Fm-3m Ar(111) on C2/c Ta2O5(100) by r2SCAN+rVV10 with HSE06 band edges -> valence offset (film less substrate) -2.13 eV, conduction offset (film less substrate) 3.60 eV
amorphous SiO2/largely crystalline HfO2 with a mixed oxide layer of 50% Gd and 50% La at 10.9×10¹⁴ cations/cm² by r2SCAN with HSE06's opening (remark: a learned potential made the glass; this method failed its lab check; 4f levels left out) -> calculated slab gap 4.945 eV